Calculated properties

Formula	Symmetry	Theory	Remark	Heat of formation [eV/atom]
ordered AlAs0.8Sb0.2	Imm2, no. 44	DFT-HSE06	doubtful: it includes the strain energy of another functional's geometry	-0.55
Ge2Si3C3	Pm	DFT-r2SCAN	-	0.26
LaCrO4	I41/a	DFT-HSE06	-	-2.56
ordered Sr0.5Ca0.5RhGe	P4mm, no. 99	vdW-DF2	doubtful: it includes the strain energy of another functional's geometry	-0.63